Computed values

quartz (SiO₂) (P3₂21), Ga_{Si}-B_{Si}, charge -1, C1 symmetry, atom: the defect's B, with 4 O as neighbours by DFT-r2SCAN => Einstein wavenumber ν̃_E in the stiffest direction with the remaining atoms held fixed 902 1/cm, single-atom vibrational frequency along the axis of intermediate stiffness with all other atoms frozen 773 1/cm, lowest vibrational wavenumber from the single-atom partial Hessian (all other atoms frozen) 661 1/cm
4H-SiC (P6₃mc), Mg_{Si}-Cl_{C}, 4H polytype, charge -1, C1 symmetry, atom: the defect's Mg, with 3 C and 1 Cl as neighbours by DFT-r2SCAN => Einstein wavenumber ν̃_E in the stiffest direction with the remaining atoms held fixed 453 1/cm, single-atom vibrational frequency along the axis of intermediate stiffness with all other atoms frozen 442 1/cm, lowest vibrational wavenumber from the single-atom partial Hessian (all other atoms frozen) 354 1/cm